Computed values

Task: estimate the HSE06 result for Sb at the Hg position (SbHg) (site 2 of 3) in Hg3SeTe5Zn3 in Pm (1 in 6).
Answer: computed width of the largest electronic gap close to E_F 0.910 eV and computed HOMO-LUMO gap 0.000 eV

Q: What does HISS give for the (100) surface of Ir2Ni8Zn in C2/m (12.2 Å film)?
A: The DOS near E_F (about ±0.2 eV) is 0.257 states/eV per atom, the spin polarisation near the Fermi level is 2.64 % and the maximum atom-resolved spin moment is 1.034 μB.